crystal & symmetry & system & functional & substitution energy [eV] \\
\hline
IrSn2 & Fm-3m & Sb substituting for Sn, 1 in 16 & HSE06 & -0.01 \\